Ba2CuGa7 (No. 35), Cd replacing Ga (Cd_Ga) (site 2 of 5), 1-in-21 replacement by HSE06 (remark: doubtful) → DOS near E_F (about ±0.4 eV) 0.303 states/eV per atom
In2Ga2S3Se (Cm) by PET-MAD-S 1.6+D3(BJ) (machine-learned potential) → E_form -0.75 eV/atom
CsZnCd3PAs2 (No. 69) by PBEsol (remark: doubtful: the gap is so narrow that the bands may be crossed or inverted) → calculated E_g 0.13 eV
RhPdGa (No. 107), Co replacing Pd (Co_Pd), 1-in-9 replacement by HSE06 → substitutional energy 0.28 eV